Simulation summary

- zinc-blende CdS (F-43m, #216), Y_Cd defect, in the growth that favours it most, with chemical potentials relative to the elements of -3.62 eV for Y and 0 eV for Cd: r2SCAN with HSE06 band edges (remark: not checked against measurements) formation energy (charge +1, Fermi level at VBM) -0.92 eV, formation energy ΔEf with the Fermi level at the center of the bandgap 0.14 eV
- Si2ON2 (Cmc21, #36), Li_Si defect, in the growth that favours it most, with chemical potentials relative to the elements of -1.67 eV for Li and -1.6 eV for Si: r2SCAN with HSE06 band edges (remark: not checked against measurements) formation energy (charge +2, Fermi level at VBM) 7.35 eV, formation energy (charge +1, Fermi level at VBM) 7.23 eV, formation energy (charge 0, Fermi level at VBM) 8.56 eV, formation energy (charge -1, Fermi level at VBM) 10.27 eV
- w-AlN, O_i defect, in the growth that favours it most, with chemical potentials relative to the elements of -4.03 eV for O: r2SCAN with HSE06 band edges (remark: a lower state may be missing; not checked against measurements) formation energy (charge +2, Fermi level at VBM) 4.31 eV, formation energy (charge +1, Fermi level at VBM) 4.26 eV, formation energy (charge 0, Fermi level at VBM) 5.45 eV, formation energy (charge -1, Fermi level at VBM) 9.25 eV, formation energy (charge -2, Fermi level at VBM) 12.14 eV, formation energy ΔEf with the Fermi level at the center of the bandgap 5.45 eV
- ordered In0.125Al0.875N (Cm, #8), Ru_Al defect, an ordered alloy, on the 4b site with 4 N neighbours at a mean 1.90 Å, with chemical potentials relative to the elements of -0.97 eV for Ru and -3.06 eV for Al: r2SCAN with HSE06 band edges (remark: not checked against measurements) formation energy (charge +2, Fermi level at VBM) 0.74 eV, formation energy (charge +1, Fermi level at VBM) 1.81 eV, formation energy (charge 0, Fermi level at VBM) 4.41 eV, formation energy (charge -1, Fermi level at VBM) 7.80 eV, formation energy (charge -2, Fermi level at VBM) 12.06 eV, formation energy ΔEf with the Fermi level at the center of the bandgap 4.07 eV
- rhombohedral BaTiO3, Al_i defect, in the growth that favours it most, with chemical potentials relative to the elements of -0.63 eV for Al: r2SCAN with HSE06 band edges (remark: a lower state may be missing; not checked against measurements) formation energy (charge +3, Fermi level at VBM) -6.33 eV, formation energy (charge +2, Fermi level at VBM) -2.94 eV, formation energy ΔEf with the Fermi level at the center of the bandgap -0.39 eV
- 2H-MoS2 (P63/mmc), Sb on Mo's site, in the growth that favours it most, with chemical potentials relative to the elements of -0.79 eV for Sb and -2.97 eV for Mo: r2SCAN+rVV10 with HSE06 band edges (remark: not checked against measurements) formation energy (charge 0, Fermi level at VBM) 3.56 eV, formation energy (charge -1, Fermi level at VBM) 3.89 eV, formation energy (charge -2, Fermi level at VBM) 5.39 eV, formation energy ΔEf with the Fermi level at the center of the bandgap 3.15 eV
- zircon (ZrSiO4), Y_Zr defect, in the growth that favours it most, with chemical potentials relative to the elements of -8.33 eV for Y and -9.04 eV for Zr: r2SCAN with HSE06 band edges + a polaron self-interaction correction (remark: not checked against measurements) formation energy (charge 0, Fermi level at VBM) 2.12 eV
- tungstenite (WS2) (P63/mmc, #194), Ta_i defect, in the growth that favours it most, with chemical potentials relative to the elements of -1.08 eV for Ta: r2SCAN+rVV10 with HSE06 band edges (remark: a lower state may be missing; the defect may not keep this charge in a larger cell; not checked against measurements) formation energy (charge -2, Fermi level at VBM) 9.48 eV
- 2H-MoTe2 (P63/mmc, #194), Re_Mo defect, in the growth that favours it most, with chemical potentials relative to the elements of -0.15 eV for Re and -0.54 eV for Mo: r2SCAN+rVV10 with HSE06 band edges (remark: not checked against measurements) formation energy (charge +1, Fermi level at VBM) 0.18 eV, formation energy (charge 0, Fermi level at VBM) 1.10 eV, formation energy (charge -1, Fermi level at VBM) 2.29 eV, formation energy ΔEf with the Fermi level at the center of the bandgap 0.78 eV
- zinc-blende GaSb, F_i defect, in the growth that favours it most, with chemical potentials relative to the elements of -3.79 eV for F: r2SCAN+rVV10 with HSE06 band edges (remark: an unsure finite-size correction; a lower state may be missing; not checked against measurements) formation energy (charge +1, Fermi level at VBM) 1.43 eV, formation energy (charge -1, Fermi level at VBM) 1.69 eV, formation energy ΔEf with the Fermi level at the center of the bandgap 1.25 eV
- w-InN, Cr_In defect, with chemical potentials relative to the elements of -1.55 eV for Cr and 0 eV for In: r2SCAN with HSE06 band edges (remark: an unsure finite-size correction; not checked against measurements) formation energy (charge +3, Fermi level at VBM) -1.31 eV, formation energy (charge +2, Fermi level at VBM) -0.89 eV, formation energy (charge +1, Fermi level at VBM) -0.39 eV, formation energy ΔEf with the Fermi level at the center of the bandgap -0.29 eV
- cubic diamond (C), Ni_i defect, in the growth that favours it most, with chemical potentials relative to the elements of 0 eV for Ni: r2SCAN with HSE06 band edges (remark: a lower state may be missing; not checked against measurements) formation energy (charge +1, Fermi level at VBM) 13.60 eV, formation energy (charge 0, Fermi level at VBM) 14.36 eV
- YAl3N4 (Cm), W on Y's site, an ordered alloy, in the growth that favours it most, with chemical potentials relative to the elements of 0 eV for W and -2.83 eV for Y: r2SCAN with HSE06 band edges (remark: the host itself is unstable; the chemical potentials are unsure; not checked against measurements) formation energy (charge +2, Fermi level at VBM) -4.49 eV, formation energy (charge +1, Fermi level at VBM) -2.20 eV, formation energy (charge 0, Fermi level at VBM) 0.79 eV, formation energy (charge -1, Fermi level at VBM) 4.74 eV, formation energy (charge -2, Fermi level at VBM) 8.63 eV, formation energy ΔEf with the Fermi level at the center of the bandgap -0.78 eV
- diamond-cubic Ge, Re_Ge defect, in the growth that favours it most, with chemical potentials relative to the elements of 0 eV for Re and 0 eV for Ge: r2SCAN with HSE06 band edges + a hydrogenic model with r2SCAN's band mass (remark: an unsure finite-size correction; not checked against measurements) formation energy (charge 0, Fermi level at VBM) 3.04 eV
- alpha-Ga2O3 (R-3c), interstitial P, with the pure elements as reservoirs: HSE (remark: a lower state may be missing; not checked against measurements) formation energy (charge +3, Fermi level at VBM) -6.36 eV, formation energy (charge +1, Fermi level at VBM) 1.56 eV
- ZrO2 (Pca21, #29), B_O defect, on the 4a site with 4 Zr + 3 O neighbours at a mean 2.35 Å, in the growth that favours it most, with chemical potentials relative to the elements of -1.37 eV for B and -5.37 eV for O: r2SCAN with HSE06 band edges (remark: not checked against measurements) formation energy (charge +3, Fermi level at VBM) -6.67 eV, formation energy (charge +2, Fermi level at VBM) -2.77 eV, formation energy (charge +1, Fermi level at VBM) 0.91 eV, formation energy (charge -1, Fermi level at VBM) 9.40 eV, formation energy (charge -2, Fermi level at VBM) 13.57 eV, formation energy (charge -3, Fermi level at VBM) 17.67 eV
- Dy2O3 (Ia-3, #206), Mg_Dy defect, on the 8a site with 6 O neighbours at a mean 2.28 Å, in the growth that favours it most, with chemical potentials relative to the elements of -4.85 eV for Mg and -7.83 eV for Dy: r2SCAN with HSE06 band edges + a polaron self-interaction correction (remark: the guest's 4f shell is frozen; not checked against measurements) formation energy (charge 0, Fermi level at VBM) 2.31 eV
- Ta3N5 (Cmcm, #63), Cr_i defect, with chemical potentials relative to the elements of -0.73 eV for Cr: r2SCAN with HSE06 band edges (remark: a lower state may be missing; not checked against measurements) formation energy (charge +4, Fermi level at VBM) -4.03 eV, formation energy (charge +3, Fermi level at VBM) -3.60 eV, formation energy (charge +2, Fermi level at VBM) -2.49 eV, formation energy (charge +1, Fermi level at VBM) -0.40 eV, formation energy (charge -2, Fermi level at VBM) 7.11 eV, formation energy ΔEf with the Fermi level at the center of the bandgap -0.22 eV
- Si2CN4 (Aea2, #41), In_Si defect, with chemical potentials relative to the elements of -0.23 eV for In and -2.98 eV for Si: r2SCAN with HSE06 band edges (remark: the host itself is unstable; the chemical potentials are unsure; not converged with the cell's size; not checked against measurements) formation energy (charge -1, Fermi level at VBM) 3.68 eV, formation energy (charge -2, Fermi level at VBM) 8.94 eV, formation energy ΔEf with the Fermi level at the center of the bandgap 0.80 eV
- cubic Y2O3 (Ia-3, #206), Pd_Y defect, on the 8a site with 6 O neighbours at a mean 2.28 Å, in the growth that favours it most, with chemical potentials relative to the elements of -0.11 eV for Pd and -8.04 eV for Y: r2SCAN with HSE06 band edges (remark: the defect may not keep this charge in a larger cell; not checked against measurements) formation energy (charge +2, Fermi level at VBM) -0.61 eV
- α-GeTe, B_Te defect, in the growth that favours it most, with chemical potentials relative to the elements of -0.02 eV for B and -0.08 eV for Te: r2SCAN+rVV10 with HSE06 band edges + a hydrogenic model with r2SCAN's band mass (remark: not checked against measurements) formation energy (charge 0, Fermi level at VBM) 3.31 eV, formation energy (charge -1, Fermi level at VBM) 3.31 eV, formation energy (charge -2, Fermi level at VBM) 3.31 eV
- cubic BAs, Sb_B defect, in the growth that favours it most, with chemical potentials relative to the elements of 0 eV for Sb and -0.24 eV for B: r2SCAN with HSE06 band edges (remark: not converged with the cell's size; not checked against measurements) formation energy (charge +1, Fermi level at VBM) 4.37 eV, formation energy (charge 0, Fermi level at VBM) 5.78 eV
- bixbyite In2O3, Br_O defect, in the growth that favours it most, with chemical potentials relative to the elements of -1.37 eV for Br and -2.98 eV for O: r2SCAN with HSE06 band edges + a hydrogenic model with r2SCAN's band mass (remark: not converged with the cell's size; not checked against measurements) formation energy (charge 0, Fermi level at VBM) 2.56 eV
- ordered InAs0.25P0.75 (P-43m, #215), Sb_P defect, an ordered alloy, in the growth that favours it most, with chemical potentials relative to the elements of -0.41 eV for Sb and -0.7 eV for P: r2SCAN+rVV10 with HSE06 band edges (remark: the defect may not keep this charge in a larger cell; not checked against measurements) formation energy (charge +1, Fermi level at VBM) 0.78 eV